DFT results

Compound  System  Functional  Remark  Result
reaction AlH2(acac)* → AlH(acac)* + H* on Al/Cu-terminated η2-CuAl(001) (axes b < c < a)  acac: acetylacetonate  RPBE//rev-vdW-DF2  -  activation barrier from the adsorbed reactant 0.54 eV; energy of the transition state relative to the gas-phase reactant -0.56 eV
CCHCHCCHC* → CHCCHCHC* + C* step on the mixed Mo/Si-terminated (110) surface of tetragonal MoSi₂  -  r²SCAN+rVV10//rev-vdW-DF2  the same calculation in rev-vdW-DF2 missed its lab check  activation barrier from the adsorbed reactant 1.74 eV
the reaction Ir(acac)3* → Ir(acac)2* + acac* on Ir(111) precovered with 3.7 NH per nm²  1.61 nm² cell, acac: acetylacetonate  r²SCAN+rVV10//rev-vdW-DF2  the same calculation in rev-vdW-DF2 missed its lab check on clean surfaces' barriers; the layer has a lower arrangement that the search missed; the search may have missed a lower arrangement of the layer  activation barrier from the adsorbed reactant 1.66 eV
the reaction Rh(acac)(CO)2* → Rh(CH3C(O)CHC(CH2)O)(CO)2* + H* on Rh(211) precovered with 7.3 CO per nm²  1.78 nm² cell, acac: acetylacetonate  r²SCAN+rVV10//rev-vdW-DF2  the same calculation in rev-vdW-DF2 missed its lab check on clean surfaces' barriers; the barrier may be too high, as the path starts above the reactants' lowest state; the slab's lower magnetic state isn't used  activation barrier from the adsorbed reactant 0.46 eV; energy of the transition state relative to the gas-phase reactant -2.64 eV
Ni(CH₂CHCH₂)₂* dissociation to Ni(CH₂CHCH₂)* and CH₂CHCH₂* on Al–Ni-terminated NiAl(110) with an adlayer of 12.8 Al atoms nm⁻²  0.94 nm² of surface per periodic cell  r²SCAN+rVV10//rev-vdW-DF2  the same calculation in rev-vdW-DF2 missed its lab check on clean surfaces' barriers; the surface itself rearranges  activation barrier from the adsorbed reactant 0.08 eV; energy of the transition state relative to the gas-phase reactant -1.97 eV
the reaction AlH2(EtCp)* → AlH(EtCp)* + H* on Al/Ru-terminated RuAl(110)  -  rev-vdW-DF2  this method missed its lab check; an adsorbate's ring lies on the surface, and has nearly left its metal; the top lies below the separated reactants or products  activation barrier from the adsorbed reactant 0.03 eV
reaction Ru(PhEt)(chd)* → Ru(cyclo[C(CH2CH2)CHCHCHCHCH])(chd)* + H* on Ru(10-15) precovered with 11.8 H per nm²  1.69 nm² cell, PhEt: ethylbenzene, chd: 1,3-cyclohexadiene  r²SCAN+rVV10//rev-vdW-DF2  the same calculation in rev-vdW-DF2 missed its lab check on clean surfaces' barriers; an adsorbate's ring lies on the surface, and has nearly left its metal  activation barrier from the adsorbed reactant 0.87 eV
reaction Cu(hfac)(vtms)* → Cu(CF3C(O)CC(CF3)O)(vtms)* + H* on Al/Cu-terminated θ-CuAl2(101)  hfac: hexafluoroacetylacetonate, vtms: vinyltrimethylsilane, SiC5H12  rev-vdW-DF2  this method missed its lab check; a much lower path may exist  activation barrier from the adsorbed reactant 1.75 eV; energy of the transition state relative to the gas-phase reactant -0.40 eV
SiBrCl₃* dissociation to SiCl₃* + Br* over Si-terminated HfSi(210) (lattice constants b < c < a)  -  rev-vdW-DF2  this method missed its lab check; the path may rise further; only an estimate, as no saddle converged  activation barrier from the adsorbed reactant 0.15 eV; energy of the transition state relative to the gas-phase reactant -0.60 eV
the reaction Mo(CH2CHCHCH2)2* → Mo(CH2CHCHCH2)(CH2CHCCH2)* + H* on Mo(110)  -  optB88-vdW//rev-vdW-DF2  the same calculation in rev-vdW-DF2 missed its lab check  activation barrier from the adsorbed reactant 0.63 eV
the reaction Hf(CpH)Cl* → HfCl* + CpH* on Hf/N-terminated HfN(100)  -  optB88-vdW//rev-vdW-DF2  the same calculation in rev-vdW-DF2 missed its lab check; DFT didn't follow the whole path  activation barrier from the adsorbed reactant 1.39 eV
the reaction SiH3N(CH3)2* → N(CH3)2* + SiH3* on Ni-terminated δ-Ni2Si(100) (axes b < a < c) precovered with 5.7 CO per nm²  1.05 nm² cell  rev-vdW-DF2  this method missed its lab check on clean surfaces' barriers; the layer rearranges into a higher form than its reference, and a lower one may exist; an adsorbed state may be short-lived; it may split as it lands; only an estimate, as no saddle converged  activation barrier from the adsorbed reactant 0.82 eV
the reaction SiI2N(C(CH3)(NCH3))(CH3)* → SiIN(C(CH3)(NCH3))(CH3)* + I* on Ni/Si-terminated NiSi(010) (axes b < a < c)  -  optB88-vdW//rev-vdW-DF2  the same calculation in rev-vdW-DF2 missed its lab check  activation barrier from the adsorbed reactant 0.02 eV
H loss from Co(CH₂CHCH₂)(CO)₃* to give Co(CH₂CHCH)(CO)₃* and H* on the Si-terminated (111) facet of CoSi₂ already carrying 16.1 Si adatoms per nm²  1.49 nm² of surface per periodic cell  optB88-vdW//rev-vdW-DF2  the same calculation in rev-vdW-DF2 missed its lab check on clean surfaces' barriers; the barrier may be too low, as DFT didn't follow the whole path  activation barrier from the adsorbed reactant 0.62 eV; energy of the transition state relative to the gas-phase reactant -0.43 eV
elementary step SiH₄* → SiH₃* + H* on the Si termination of NiSi₂(111) at 9.5 nm⁻² Cl precoverage  1.15 nm² of surface per periodic cell  rev-vdW-DF2  this method missed its lab check on clean surfaces' barriers; the surface itself rearranges; the layer rearranges into a higher form than its reference, and a lower one may exist  activation barrier from the adsorbed reactant 1.53 eV; reverse activation barrier from the separately adsorbed products 1.02 eV; energy of the transition state relative to the gas-phase reactant 1.34 eV; energy of the transition state less that on the clean surface, both relative to the gas 0.74 eV
the reaction cyclo[CCCHCHCHCH]* → cyclo[CCCCHCHCH]* + H* on Si/Ti-terminated C54-TiSi2(131) (axes a < b < c)  -  rev-vdW-DF2  this method missed its lab check  activation barrier from the adsorbed reactant 1.26 eV
bond-breaking step that turns adsorbed CH₃F into adsorbed CH₃ plus fluorine adatom on Si/Ti-terminated Ti₅Si₃(0001)  -  RPBE//rev-vdW-DF2  the program warned about an electronic state  activation barrier from the adsorbed reactant 0.62 eV; energy of the transition state relative to the gas-phase reactant 0.49 eV
loss of one H atom from adsorbed CH₃CHCH₂N(CH₃)CH₃ to the surface, forming CH₃N(CH₃)CH₂CHCH₂* and H*, on Al-terminated Ni₂Al₃(101̄1)  -  RPBE//rev-vdW-DF2  the barrier may be too low, as DFT didn't follow the whole path  activation barrier from the adsorbed reactant 1.62 eV